Simulation summary

A Mo-for-Ga substitution in beta-gallia (charge +1, spin 1, on the Ga site with 6 O at a mean 2.00 Å, about C1 symmetry, nucleus: Ga with 6 O at 1.92 to 2.13 Å, 3.16 Å from the atom with the most spin) was studied in HSE06, where its quadrupole coupling eQVzz/h of ⁶⁹Ga equals 12.2 MHz, its field-gradient asymmetry η equals 0.39, its net spin on the atom (in its Voronoi cell) equals 0.007 electrons, its net s spin on the atom (in its PAW sphere) equals 0.005 electrons and its net p spin on the atom (in its PAW sphere) equals 0.002 electrons.
Fe on Ga's site next to In on Ga's site in wurtzite GaN (P63mc) (charge +1, spin 2, about Cs symmetry, nucleus: Ga with 4 N at 1.93 to 1.99 Å, 3.24 Å from the atom with the most spin, mean of 2 alike) was studied in r²SCAN on HSE06 geometries, where its quadrupole coupling eQVzz/h of ⁶⁹Ga equals 11.2 MHz and its net spin on the atom (in its Voronoi cell) equals 0.009 electrons.